First-principles data

TiAl in Pmmm, In substituting for Al (next to 7 Al and 5 Ti), 1 in 12 by LDA → density of states within about 0.4 eV of the Fermi level 0.969 states/eV per atom
3R-niobium disulphide, 2D sheet, 2 monolayers by RPBE → calculated band gap 0.00 eV; vs expt.: bulk NbS2 (2H, P63/mmc): band gap 0 eV (a metal, no gap)
Hf3SSe2Te3 in Cm, 2D sheet, 1-layer-thick film by PBE+D3(BJ) → mean distance to the nearest neighbour 2.694 Å, height between the outermost atoms 3.425 Å, lattice constant a 3.791 Å, lattice constant b 19.71 Å
HfMoN2 in P-6m2 by PBEsol → lattice constant a 2.975 Å, lattice constant c 5.516 Å
ZrTiNbN3 in Imm2, (010) slab, 4.4 Å slab by PBEsol → work function 2.77 eV
Sn2Ge2Se3Te in Pm by PBE0@PBE (remark: doubtful: the k-points may have missed a band edge, or a crossing of bands) → calculated band gap 1.22 eV
Pb5S3Se2 in R-3m, (11-20) surface, 4.2 Å film by PBEsol → mean distance to the nearest neighbour 2.732 Å, distance between the film's outermost nuclei 2.071 Å, shortest distance between two atoms 2.695 Å
SnPbSi4C3Ge3 in Cm by PBE → density of states within about 0.4 eV of the Fermi level 0.291 states/eV per atom
yttrium(III) oxide in R-3c, (0001) slab, 10.0 Å slab by HSE06@PBE → ionization energy 4.78 eV
1T-hafnium disulphide, Zr dopant on a Hf site (Zr_Hf), sublattice concentration 1/9 by r2SCAN+D3(BJ)-ATM+SOC (remark: doubtful: it includes the strain energy of another functional's geometry) → substitution energy 0.03 eV
TaNbC in P3m1, (11-20) slab, 7.8 Å slab by PBEsol → density of states within about 0.2 eV of the Fermi level 0.625 states/eV per atom
Nb2W2S7Se in Pm by GFN1-xTB (tight binding) → density of states within about 0.4 eV of the Fermi level 0.530 states/eV per atom